Calculated properties

Task: estimate the HSE06 on r²SCAN geometries result for a periodically ordered alloy containing 1 Ti_Si per 16 Si lattice sites in Si [Fd-3m, No. 227] (F-43m Si15Ti cell, zero net charge, (111)[11-2] shear deformation with all other strains free to relax) (remark: not checked against measurements; a rough estimate, from a coarse k-mesh; the structure may change to another form before the highest stress; the functionals may not fail in the same way; earlier instabilities weren't tested).
Answer: ideal shear strength (estimated at the r2SCAN peak strain) 6.37 GPa